crystal & space group & method & result \\
\hline
TiSi$_2$C$_3$ & P3m1 & PBEsol & direction-averaged hole mass m$_h$ (harmonic mean) 0.748 m₀; Hill shear modulus 80.87 GPa; VRH Young's modulus 213.7 GPa; elastic stiffness c11 389.7 GPa; elastic stiffness c12 113.4 GPa \\
Pt2AgIn & P4/mmm & HSE06 & volume per atom 16.7 A^3/atom \\
CdIn$_2$SiO$_6$ & R3 & r²SCAN+D4 & volume per atom 11.4 A^3/atom \\
CdAlInO$_4$ & Imma & HSE06 & transverse sound velocity v$_t$ of the polycrystalline aggregate 3.229 km/s; θ$_D$^el 469.7 K \\